{"formula": "gas-phase dissociation W(iPr)F5 → W(iPr)F4 + F", "xc": "PBE0-D3(BJ)//ωB97X-D3(BJ)", "remark": "not checked against measurements", "dissociation energy at 0 K [eV]": 4.23}
{"formula": "gas-phase dissociation SeCl(NEtMe) → SeCl + NEtMe", "xc": "B2GP-PLYP-D3(BJ)//ωB97X-D3(BJ)", "remark": "not checked against measurements", "dissociation energy at 0 K [eV]": 2.35}